Task: estimate the r2SCAN+D3(BJ) result for Li2TiI6 (P-31m).
Answer: heat of formation -1.3 eV atom⁻¹

Task: estimate the r2SCAN result for CaRhF6 (R-3m).
Answer: volume 12 Å³ per atom

Task: estimate the HSE06 result for ordered Ge0.5Si0.5O2 (Cmmm) (in the SnSiO4 lattice).
Answer: θD from the mean sound velocity 758.9 K

Q: What does LDA give for CoTi3Cu4 (P4mm) (in the CoNi3Cu4 lattice)?
A: The calculated band-gap energy is 0.0 eV.